DFT results

compound; case; functional; remark; result
bare a-InGaZnO4 surface; Cl atom (bonded to Cl, and to O of the surface) of intact adsorbed Cl2, coverage 0.86 per nm²; r2SCAN ΔSCF on r2SCAN+rVV10 geometries; "not checked against measurements; one small patch, and a learned potential made the glass; partly dissociated, with a bond stretched by over 18%; at best metastable, as a reacted form is lower"; initial-state component of the Cl 2p3/2 binding-energy shift with respect to Cl bonded to one other Cl in the free Cl2 molecule 0.81 eV
MoCl5* dissociation to MoCl4* + Cl* at the (321) surface of molybdenum; -; RPBE//rev-vdW-DF2; "the saddle has no imaginary mode on a rigid slab; it probably has a faster way to split; the saddle is mainly another motion than the bond's breaking; further bonds break past the saddle"; "forward barrier Ea,fwd, referenced to the adsorbed reactant 0.00 eV; transition-state energy relative to the gas-phase reactant -4.84 eV"